Formula, Theory, Remark, Energy of the substitutional Zn above the most stable state of Zn there [eV], Energy of the pair of substitutional Zn and a vacancy on Rh sites above the most stable state of Zn there [eV], Energy of the Zn interstitial or interstitialcy above the most stable state of Zn there [eV]
diffusion of Zn along the fcc Rh Σ5 (210)[001] symmetric tilt GB, PBEsol, the same calculation in r2SCAN missed its lab check, 0.00, 1.17, 0.57